formula  symmetry  system  theory  atomic volume [Å³ per atom]
Hg5Zn2Se7  I-4m2  -  rev-vdW-DF2  28.5
Ga2AlNP2  Imm2  pressure: 8 GPa  AM05  15.8